DFT results

Pd2SSe [P-4m2] was studied in SevenNet-0 (machine-learned potential), where its shear modulus (Hill average) equals 11.67 GPa, its Young's modulus (Hill average) equals 33.47 GPa, its elastic constant C11 equals 99.22 GPa, its elastic constant C12 equals 58.24 GPa, its elastic constant C13 equals 94.38 GPa and its elastic constant C33 equals 170.5 GPa.

Within rVV10, BiSb$_{3}$P$_{4}$Te$_{4}$ [P1, No. 1] is found to have a shear modulus (Hill average) of 9.05 GPa, a Young's modulus (Hill average) of 23.48 GPa and a Poisson's ratio (Hill average) of 0.298.

Al$_{3}$PAsSb [P3m1, No. 156] was studied in PET-OMAD-S+D3(BJ) (machine-learned potential), where its shear modulus (Hill average) equals 32.16 GPa, its Young's modulus (Hill average) equals 83.52 GPa, its elastic constant C11 equals 115.2 GPa, its elastic constant C12 equals 47.91 GPa, its elastic constant C13 equals 40.83 GPa and its elastic constant C33 equals 132.8 GPa.

Li$_{2}$V$_{2}$SeTe$_{3}$ [P3m1, No. 156] (at 4 GPa) was studied in r²SCAN, where its shear modulus (Hill average) equals 44.92 GPa, its Young's modulus (Hill average) equals 111.5 GPa, its elastic constant C11 equals 140.3 GPa, its elastic constant C12 equals 42.58 GPa and its elastic constant C13 equals 42.81 GPa.